With HSE06 + spin-orbit coupling, we obtain for n-type conduction in AsNaZn in P4/nmm a maximum PF/τ at 300 K with a Seebeck coefficient of at least 100 μV/K in magnitude of 1.7 ×10¹⁰ W/(m K² s) and a maximum PF/τ at 600 K with a Seebeck coefficient of at least 100 μV/K in magnitude of 21 ×10¹⁰ W/(m K² s).
Calculations on holes in the valence band of Ag₄Sb₂Sr in R-3m with HSE06 + spin-orbit coupling yield a peak τ-scaled power factor σS²/τ at 900 K of 3.5 ×10¹⁰ W/(m K² s).
With HSE06 + spin-orbit coupling, we obtain for n-type conduction in Sb₂SeTe₂ in R3m a maximum PF/τ at 300 K with a Seebeck coefficient of at least 100 μV/K in magnitude of 3.6 ×10¹⁰ W/(m K² s) and a maximum PF/τ at 600 K with a Seebeck coefficient of at least 100 μV/K in magnitude of 52 ×10¹⁰ W/(m K² s).
With r²SCAN + spin-orbit coupling, we obtain for n-type conduction in As₂Se₃ in P-1 a peak τ-scaled power factor σS²/τ at 600 K of 19 ×10¹⁰ W/(m K² s) and a peak τ-scaled power factor σS²/τ at 900 K of 25 ×10¹⁰ W/(m K² s).
Calculations on holes in AlAsO4 in P3121 with r²SCAN + spin-orbit coupling (remark: The holes are so heavy that they may hop rather than move in bands, which the calculation assumes) yield a peak τ-scaled power factor σS²/τ at 300 K of 12 ×10¹⁰ W/(m K² s) and a peak τ-scaled power factor σS²/τ at 900 K of 15 ×10¹⁰ W/(m K² s).
With r²SCAN + spin-orbit coupling, we obtain for holes in the valence band of PSbSr₂Zn in P2₁/m (remark: The undoped crystal's own electrons and holes change the coefficient by 10 μV/K or more up to 10¹⁸ per cm³ at 900 K, and the second set's often at heavier doping and lower temperature too. Those values hang on the gap, and on giving electrons and holes the same relaxation time. r2SCAN usually makes a gap too narrow. HSE06 gives these bands a gap of 0.97 eV) a peak τ-scaled power factor σS²/τ at 900 K of 17 ×10¹⁰ W/(m K² s).
With r²SCAN + spin-orbit coupling, we obtain for n-type conduction in PbS₃ in P2₁/m (remark: The undoped crystal's own electrons and holes change the coefficient by 10 μV/K or more up to 10¹⁸ per cm³ at 600 K and up to 10¹⁹ at 900 K, and the second set's often at heavier doping and lower temperature too. Those values hang on the gap, and on giving electrons and holes the same relaxation time. r2SCAN usually makes a gap too narrow. HSE06 gives these bands a gap of 0.60 eV) a maximum PF/τ at 900 K with a Seebeck coefficient of at least 100 μV/K in magnitude of 23 ×10¹⁰ W/(m K² s).
Calculations on holes in the valence band of Ca₂O₄Sn in Cmce with HSE06 + spin-orbit coupling yield a peak τ-scaled power factor σS²/τ at 300 K of 21 ×10¹⁰ W/(m K² s), a peak τ-scaled power factor σS²/τ at 600 K of 35 ×10¹⁰ W/(m K² s) and a peak τ-scaled power factor σS²/τ at 900 K of 40 ×10¹⁰ W/(m K² s).
Calculations on n-type conduction in HLaO in P4/nmm with HSE06 + spin-orbit coupling yield a maximum PF/τ at 600 K with a Seebeck coefficient of at least 100 μV/K in magnitude of 10 ×10¹⁰ W/(m K² s).
With HSE06 + spin-orbit coupling, we obtain for holes in the valence band of F₆SnTi in C2/c a peak τ-scaled power factor σS²/τ at 600 K of 24 ×10¹⁰ W/(m K² s) and a peak τ-scaled power factor σS²/τ at 900 K of 26 ×10¹⁰ W/(m K² s).
Calculations on holes in the valence band of ordered Ba₁.₅Sr₀.₅CaWO₆ in P1 with r²SCAN + spin-orbit coupling yield a peak τ-scaled power factor σS²/τ at 300 K of 18 ×10¹⁰ W/(m K² s), a peak τ-scaled power factor σS²/τ at 600 K of 23 ×10¹⁰ W/(m K² s) and a peak τ-scaled power factor σS²/τ at 900 K of 25 ×10¹⁰ W/(m K² s).
With r²SCAN + spin-orbit coupling, we obtain for electrons in AlTi4N3 in P63/mmc (remark: The undoped crystal's own electrons and holes change the coefficient by 10 μV/K or more up to 10²¹ per cm³ at 300 K, up to 10²¹ at 600 K and up to 10²¹ at 900 K, and the second set's often at heavier doping and lower temperature too. Those values hang on the overlap, and on giving electrons and holes the same relaxation time. r2SCAN can close a real gap. HSE06 gives these bands no gap) a peak τ-scaled power factor σS²/τ at 300 K of 13 ×10¹⁰ W/(m K² s), a peak τ-scaled power factor σS²/τ at 600 K of 26 ×10¹⁰ W/(m K² s) and a peak τ-scaled power factor σS²/τ at 900 K of 32 ×10¹⁰ W/(m K² s).
Calculations on holes in the valence band of AgInSe₂ in Pna2₁ with r²SCAN + spin-orbit coupling (remark: The undoped crystal's own electrons and holes change the coefficient by 10 μV/K or more up to 10¹⁸ per cm³ at 600 K and up to 10¹⁹ at 900 K, and the second set's often at heavier doping and lower temperature too. Those values, of which some even have their sign reversed, hang on the gap, and on giving electrons and holes the same relaxation time. r2SCAN usually makes a gap too narrow. HSE06 gives these bands a gap of 0.99 eV) yield a peak τ-scaled power factor σS²/τ at 300 K of 6.0 ×10¹⁰ W/(m K² s).
With r²SCAN + spin-orbit coupling, we obtain for n-type conduction in InSeTe₂ in P2₁/m (remark: The undoped crystal's own electrons and holes change the coefficient by 10 μV/K or more up to 10²¹ per cm³ at 300 K, up to 10²¹ at 600 K and up to 10²¹ at 900 K, and the second set's often at heavier doping and lower temperature too. Those values, of which some even have their sign reversed, hang on the overlap, and on giving electrons and holes the same relaxation time. r2SCAN can close a real gap) a peak τ-scaled power factor σS²/τ at 900 K of 0.035 ×10¹⁰ W/(m K² s).
Calculations on holes in the valence band of INaNiO₆ in P312 with HSE06 + spin-orbit coupling (remark: The holes are so heavy that they may hop rather than move in bands, which the calculation assumes) yield a peak τ-scaled power factor σS²/τ at 300 K of 19 ×10¹⁰ W/(m K² s), a peak τ-scaled power factor σS²/τ at 600 K of 25 ×10¹⁰ W/(m K² s) and a peak τ-scaled power factor σS²/τ at 900 K of 24 ×10¹⁰ W/(m K² s).
Calculations on n-type conduction in B₂Ba₂MgO₆ in R-3m with HSE06 + spin-orbit coupling yield a peak τ-scaled power factor σS²/τ at 300 K of 14 ×10¹⁰ W/(m K² s), a peak τ-scaled power factor σS²/τ at 600 K of 33 ×10¹⁰ W/(m K² s) and a peak τ-scaled power factor σS²/τ at 900 K of 62 ×10¹⁰ W/(m K² s).
Calculations on holes in the valence band of Ga₂SrTe₄ in Cccm with HSE06 + spin-orbit coupling yield a maximum PF/τ at 300 K with a Seebeck coefficient of at least 100 μV/K in magnitude of 5.2 ×10¹⁰ W/(m K² s).
With HSE06 + spin-orbit coupling, we obtain for holes in the valence band of K₂PdS₂ in Immm a peak τ-scaled power factor σS²/τ at 300 K of 31 ×10¹⁰ W/(m K² s), a peak τ-scaled power factor σS²/τ at 600 K of 60 ×10¹⁰ W/(m K² s) and a peak τ-scaled power factor σS²/τ at 900 K of 79 ×10¹⁰ W/(m K² s).
Calculations on holes in the valence band of Bi₂Ge₃Te₆ in R-3m with r²SCAN + spin-orbit coupling (remark: The undoped crystal's own electrons and holes change the coefficient by 10 μV/K or more up to 10¹⁸ per cm³ at 300 K, up to 10²⁰ at 600 K and up to 10²⁰ at 900 K, and the second set's often at heavier doping and lower temperature too. Those values hang on the gap, and on giving electrons and holes the same relaxation time. r2SCAN usually makes a gap too narrow. HSE06 gives these bands a gap of 0.19 eV) yield a peak τ-scaled power factor σS²/τ at 300 K of 41 ×10¹⁰ W/(m K² s), a peak τ-scaled power factor σS²/τ at 600 K of 65 ×10¹⁰ W/(m K² s) and a peak τ-scaled power factor σS²/τ at 900 K of 75 ×10¹⁰ W/(m K² s).
Calculations on holes in the valence band of K₆O₇Si₂ in P2₁/c with HSE06 + spin-orbit coupling (remark: The holes are so heavy that they may hop rather than move in bands, which the calculation assumes) yield a peak τ-scaled power factor σS²/τ at 300 K of 6.1 ×10¹⁰ W/(m K² s), a peak τ-scaled power factor σS²/τ at 600 K of 5.0 ×10¹⁰ W/(m K² s) and a peak τ-scaled power factor σS²/τ at 900 K of 4.0 ×10¹⁰ W/(m K² s).
With r²SCAN + spin-orbit coupling, we obtain for holes in Na3NpO4(OH)2 in Fdd2 (remark: The undoped crystal's own electrons and holes change the coefficient by 10 μV/K or more up to 10¹⁸ per cm³ at 900 K, and the second set's often at heavier doping and lower temperature too. Those values hang on the gap, and on giving electrons and holes the same relaxation time. r2SCAN usually makes a gap too narrow. HSE06 gives these bands a gap of 3.14 eV; The holes are so heavy that they may hop rather than move in bands, which the calculation assumes) a peak τ-scaled power factor σS²/τ at 600 K of 4.3 ×10¹⁰ W/(m K² s).
With HSE06 + spin-orbit coupling, we obtain for n-type conduction in post-perovskite CaO₃Pt a peak τ-scaled power factor σS²/τ at 300 K of 26 ×10¹⁰ W/(m K² s), a peak τ-scaled power factor σS²/τ at 600 K of 58 ×10¹⁰ W/(m K² s) and a peak τ-scaled power factor σS²/τ at 900 K of 78 ×10¹⁰ W/(m K² s).
With r²SCAN + spin-orbit coupling, we obtain for n-type conduction in AgSe₃Te in C2/m (remark: The undoped crystal's own electrons and holes change the coefficient by 10 μV/K or more up to 10²⁰ per cm³ at 300 K, up to 10²⁰ at 600 K and up to 10²⁰ at 900 K, and the second set's often at heavier doping and lower temperature too. Those values hang on the overlap, and on giving electrons and holes the same relaxation time. r2SCAN can close a real gap. HSE06 gives these bands a gap of 0.16 eV) a peak τ-scaled power factor σS²/τ at 900 K of 17 ×10¹⁰ W/(m K² s).
With HSE06 + spin-orbit coupling, we obtain for holes in GaAl3O6 in R-3 a peak τ-scaled power factor σS²/τ at 900 K of 43 ×10¹⁰ W/(m K² s).
Calculations on holes in the valence band of rucklidgeite (Bi₂PbTe₄) with r²SCAN + spin-orbit coupling (remark: The undoped crystal's own electrons and holes change the coefficient by 10 μV/K or more up to 10¹⁹ per cm³ at 300 K, up to 10²⁰ at 600 K and up to 10²⁰ at 900 K, and the second set's often at heavier doping and lower temperature too. Those values hang on the gap, and on giving electrons and holes the same relaxation time. r2SCAN usually makes a gap too narrow. HSE06 gives these bands a gap of 0.11 eV) yield a peak τ-scaled power factor σS²/τ at 900 K of 83 ×10¹⁰ W/(m K² s).
Calculations on n-type conduction in ordered W₀.₂₅Mo₀.₇₅Te₀.₅Se₁.₅ in P3m1 with r²SCAN + spin-orbit coupling (remark: The undoped crystal's own electrons and holes change the coefficient by 10 μV/K or more up to 10¹⁸ per cm³ at 600 K and up to 10¹⁹ at 900 K, and the second set's often at heavier doping and lower temperature too. Those values hang on the gap, and on giving electrons and holes the same relaxation time. r2SCAN usually makes a gap too narrow. HSE06 gives these bands a gap of 0.83 eV) yield a maximum PF/τ at 300 K with a Seebeck coefficient of at least 100 μV/K in magnitude of 8.5 ×10¹⁰ W/(m K² s).
With HSE06 + spin-orbit coupling, we obtain for electrons in Pb5I2F8 in R3m a peak τ-scaled power factor σS²/τ at 300 K of 8.8 ×10¹⁰ W/(m K² s), a peak τ-scaled power factor σS²/τ at 600 K of 11 ×10¹⁰ W/(m K² s) and a peak τ-scaled power factor σS²/τ at 900 K of 11 ×10¹⁰ W/(m K² s).
With HSE06 + spin-orbit coupling, we obtain for holes in the valence band of Cs₂Pt₃Se₄ in Fmmm a maximum PF/τ at 300 K with a Seebeck coefficient of at least 100 μV/K in magnitude of 3.9 ×10¹⁰ W/(m K² s).
With HSE06 + spin-orbit coupling, we obtain for n-type conduction in AlCa₃N₃ in P2₁/c a peak τ-scaled power factor σS²/τ at 300 K of 8.5 ×10¹⁰ W/(m K² s) and a peak τ-scaled power factor σS²/τ at 600 K of 16 ×10¹⁰ W/(m K² s).
Calculations on n-type conduction in BiPSnSr₂ in P2₁/m with r²SCAN + spin-orbit coupling (remark: The undoped crystal's own electrons and holes change the coefficient by 10 μV/K or more up to 10¹⁸ per cm³ at 600 K and up to 10¹⁹ at 900 K, and the second set's often at heavier doping and lower temperature too. Those values hang on the gap, and on giving electrons and holes the same relaxation time. r2SCAN usually makes a gap too narrow. HSE06 gives these bands a gap of 0.40 eV) yield a maximum PF/τ at 900 K with a Seebeck coefficient of at least 100 μV/K in magnitude of 32 ×10¹⁰ W/(m K² s).
With HSE06 + spin-orbit coupling, we obtain for holes in PdCu3N in Pm-3m a peak τ-scaled power factor σS²/τ at 300 K of 9.0 ×10¹⁰ W/(m K² s), a peak τ-scaled power factor σS²/τ at 600 K of 15 ×10¹⁰ W/(m K² s) and a peak τ-scaled power factor σS²/τ at 900 K of 16 ×10¹⁰ W/(m K² s).
With HSE06 + spin-orbit coupling, we obtain for holes in the valence band of cubic double perovskite O₆Pb₂ScTa a maximum PF/τ at 600 K with a Seebeck coefficient of at least 100 μV/K in magnitude of 34 ×10¹⁰ W/(m K² s).